Simulation summary

bare (110)-oriented tungsten surface, surface W atom (bonded to 10 W, and to 2 C of the adsorbate; 0.1 Å below the adsorbate-free surface's top heavy atom) beside intact adsorbed Mo(CO)6, adsorbed at an areal density of 0.88/nm² by r2SCAN+rVV10 (remark: at best metastable, as a reacted form is lower) → shortest bond length W-W 2.68 Å, longest bond length W-W 3.24 Å, shortest bond length W-C (to the adsorbate) 2.14 Å, longest bond length W-C (to the adsorbate) 2.15 Å
Pt vacancy on the Pt-terminated (101) surface of I4/mmm Pt2Si, bulk-truncated surface, most stable termination by PBEsol + transition-state theory with r2SCAN vibrations (remark: the same calculation in r2SCAN missed its lab check on pure metals' adatoms; this ideal face wouldn't be stable in equilibrium) → log10 of the defect's own diffusion coefficient in cm²/s at 300 °C (along [010]) -9.9
alpha-Si3N4 (P31c), Nb on Si's site, on the 6c site with 4 N neighbours at a mean 1.74 Å by DD-RSH-CAM (remark: a further charge may be stable; this method missed its lab check) → highest stable charge 1 e
an O vacancy holding one H in amorphous In-Ga-Zn oxide (In:Ga:Zn = 5:1:3), charge -1, with H bonded to In at 1.79 Å, Zn at 1.84 Å, and 2.46 Å from the nearest O by DFT (r2SCAN) (remark: a learned potential made the glass; this method's wavenumbers just missed their lab check) → highest harmonic wavenumber of H 1571 cm-1, Bader charge of H -0.40 e
a-InGaZnO4 obtained at a quenching rate of 270 K ps⁻¹, O atom (bonded to 1 In and 2 Ga; 3.91 Å from the defect) at an O vacancy holding one H (charge +1; as H on metal; the missing O was bonded to 2 In and 1 Ga; nearest metals Ga at 1.9 Å, In at 2.1 Å, In at 2.5 Å, Ga at 3.5 Å and In at 3.5 Å) by DFT (r2SCAN) (remark: such values missed their lab check; a learned potential made the glass) → quadrupole coupling C_Q of ¹⁷O 4.29 MHz, field-gradient asymmetry η 0.50
Ge dangling bond (backed by two Si and one Ge) with added H near the interface of SiO2 on relaxed Si0.5Ge0.5(001), at a depth of 0.5 Å in the Si0.5Ge0.5 from interface 2 by DFT (r2SCAN) (remark: one site in one model; a lower structure may be missing; the same calculation in HSE06 missed its lab check) → binding energy (positive if bound) relative to interstitial H 8.6 Å into the Si0.5Ge0.5 (Fermi level at the VBM of Si0.5Ge0.5) 2.16 eV, binding energy (positive if bound) relative to interstitial H 8.6 Å into the Si0.5Ge0.5 (Fermi level at mid-gap of Si0.5Ge0.5) 1.93 eV, binding energy (positive if bound) relative to interstitial H 8.6 Å into the Si0.5Ge0.5 (Fermi level at the CBM of Si0.5Ge0.5) 1.33 eV
gaseous Si(nPr)Cl2, name: dichloro(propyl)silicon by binary-encounter-Bethe (BEB) theory on Hartree-Fock orbitals with an ωB97M-V threshold (remark: not checked against measurements) → total electron-impact ionization cross section at 10 eV 0.266 Å², total electron-impact ionization cross section at 12 eV 0.528 Å², total electron-impact ionization cross section at 15 eV 1.97 Å², total electron-impact ionization cross section at 20 eV 5.93 Å², total electron-impact ionization cross section at 30 eV 11.5 Å², total electron-impact ionization cross section at 50 eV 16.1 Å²
GePt (No. 62), slip on (001) with slip vector [010], interplanar spacing at the slip plane 1.07 Å, lattice parameters b < a < c by DFT (r2SCAN) → slip vector length 3.714 Å
Se adatom on free-standing monolayer h-BN by hybrid DFT (HSE06) (remark: the conduction band edge is a weakly bound state; such values missed their lab check) → transition level below conduction band (+1/0) 5.75 eV, transition level below conduction band (0/-1) 1.94 eV
amorphous gallium-zinc oxide (5:1 Ga:Zn), O atom (bonded to 2 Ga and 1 Zn; 3.96 Å from the defect) at interstitial H (charge -1; as a hydroxyl; nearest metals Zn at 2.4 Å, Ga at 2.4 Å, Ga at 2.9 Å, Ga at 3.1 Å and Ga at 3.6 Å) by DFT (r2SCAN) (remark: not checked against measurements; a learned potential made the glass; metals trap two of the electrons, and in HSE06 such forms are almost never as stable as charge +1; includes a lasting rearrangement of the glass; without the cell's charged background, about 0.2 eV higher per unit of positive charge; with the core hole its sign may differ) → initial-state O 1s binding-energy shift (relative to its element's mean in the defect-free film) -0.07 eV, initial-state O 1s binding-energy shift (relative to the same atom without the defect) 0.12 eV
interstitial F in amorphous In-Ga-Zn oxide (In:Ga:Zn = 3:2:1), charge -1, as a fluoride ion, with F bonded to Zn at 2.00 Å, In at 2.26 Å, Zn at 2.40 Å by DFT (r2SCAN) (remark: a learned potential made the glass) → highest harmonic wavenumber of the defect's atoms, with the host held 350 cm-1, Bader charge of that F -0.80 e
aqueous oxidation of the Si-H bond of Si(SiH3)2F-H (a cluster model of silicon) by H2O2 with HF, 3 further explicit waters, etchant at 1 mol/L, its parts already together, an alternative to the lowest path found, multistep oxidation by ωB97M-V/C-PCM//B3LYP-D4 (remark: this method missed its lab check) → Gibbs energy barrier at 25 °C (largest rise from the reactants or any minimum reached first) 110.6 kJ/mol